loss of one H atom from adsorbed BH3 to the Mo(110) surface, leaving BH2* and H*, at a boron precoverage of 23.2 atoms per nm², supercell area of 1.12 nm²
functional: RPBE//rev-vdW-DF2
remark: an adsorbed state may be short-lived
reverse activation barrier from the separately adsorbed products: 0.46 eV